Compound & Symmetry & System & Functional & Remark & Result \\
\hline
WMoO$_4$ & Cmmm, no. 65 & +1.5% [010] uniaxial strain & r²SCAN & - & electronic density of states at the Fermi level N(E$_F$) 0.272 states/eV per atom; strain energy per atom 4.853 meV per atom; uniaxial tensile stress (negative in compression) 9.472 GPa \\
HfCl$_4$ (hafnium(IV) chloride) & P2/c, no. 13 & +1% strain along the [001] axis, no transverse cell relaxation & HSE06@PBE & - & calculated E$_{gap}$ 5.4 eV \\
WHf$_3$S$_4$Te$_4$ & P3m1, no. 156 & fixed WMo$_3$S$_4$Te$_4$ cell & GGA-PBE & - & near-Fermi-level density of states (DOS, window half-width ≈ 0.4 eV) 0.574 states/eV per atom \\
Sb$_2$S$_3$ (diantimony trisulfide) & - & 2D form, +0.5% in-plane biaxial strain & PBEsol+D3 & - & lowest q = 0 optical phonon frequency ν$_{opt}$ (minus sign if imaginary) 58.23 cm^-1 \\
BaAg$_2$Pb & R-3m, no. 166 & -2% [0001] uniaxial strain & GGA-PBEsol & - & a 4.932 Å; c-axis length 16.17 Å; D$_{calc}$ 8.192 g/cm^3; average nearest-neighbor distance ⟨d$_{NN}$⟩ 3.007 Å; min. Ba–1NN distance 3.296 Å; longest Ba bond length in the first coordination shell 3.921 Å \\
VNbC2 & P4/mmm & - & GGA-PBE & - & near-Fermi-level density of states (DOS, window half-width ≈ 0.2 eV) 0.526 states/eV per atom; mean Fermi velocity ⟨v$_F$⟩ 4.974 10⁵ m/s; G$_{VRH}$ 204.4 GPa; VRH-averaged elastic modulus E 498.3 GPa; elastic stiffness constant C$_{11}$ 558.5 GPa; elastic stiffness constant C$_{12}$ 208.2 GPa \\
Sr$_2$TiCrO$_6$ & P4/mmm, no. 123 & ε$_{biax}$ = -1.5% in the (001) plane & GGA-PBE & - & a 3.832 Å; c-axis length 7.895 Å; D$_{calc}$ 5.315 g/cm^3; average nearest-neighbor distance ⟨d$_{NN}$⟩ 2.081 Å; min. Cr–1NN distance 1.916 Å; longest Cr bond length in the first coordination shell 1.946 Å \\
β-nickel monoaluminide & - & ε$_{biax}$ = -1.6% in the (111) plane & PET-OMat-S (machine-learned potential) & without LO-TO splitting & maximum zone-center phonon frequency (no LO-TO splitting) 319 cm^-1 \\